Calculated properties

| formula | space group | system | functional | remark | result |
|---|---|---|---|---|---|
| Mo-site Mn in free-standing 2H-MoTe$_{2}$ single layer | - | - | r2SCAN+rVV10 + spin-orbit coupling | such values missed their lab check | double acceptor level (-1/-2) above E$_{v}$ 1.47 eV; double acceptor level (-1/-2) below E$_{c}$ -0.44 eV; ε(-1/-2) vs. vacuum -3.47 eV |
| monoclinic Al$_{7}$N$_{8}$Sc | #8 | Co$_{i}$ defect, ordered alloy | DD-RSH-CAM | a lower state may be missing; less sure for a partly filled d or f shell; this method missed its lab check | double donor level (+2/+1) above E$_{v}$ 3.19 eV; double donor level (+2/+1) below E$_{c}$ 2.82 eV; donor level (+1/0) above E$_{v}$ 5.15 eV; donor level (+1/0) below E$_{c}$ 0.86 eV; acceptor level (0/-1) above E$_{v}$ 5.64 eV; acceptor level (0/-1) below E$_{c}$ 0.37 eV |
| m-hafnium oxide | - | F$_{O}$–H$_{i}$ center, 3-coordinate O site, mean O–Hf bond length 2.08 Å, spin-only moments 1 μB (charge +1) and 0 μB (charge 0), charge 0 in a higher-lying local minimum | DD-r2SCAN | one charge is never the lowest (negative U) | donor level (+1/0) above E$_{v}$ 5.99 eV; donor level (+1/0) below E$_{c}$ 0.59 eV |
| an extra Cu atom in hydrogenated amorphous silicon carbonitride (SiCN:H) with 21% H | - | mean over cells' lowest sites | PBEsol on r2SCAN geometries | not checked against measurements; the glass is a bond-switching model; the guest binds to a flaw of the glass in some cells; an electronic state is unsure; inside a band | double donor level (+2/+1) above E$_{v}$ -0.64 eV |